Calculated properties

PBEsol+DMFT run on modified-fluorite RuO2, Ir_Ru center, site fraction 1/8 finished: maximum long-time d-shell magnetic moment in the paramagnetic phase = 1.084 μ_B, max. d-shell μ_inst = 1.960 μ_B
r2SCAN+D4 run on MgCdSSe (Cm), (010) surface, 10.4 Å film finished: computed lowest direct bandgap = 2.688 eV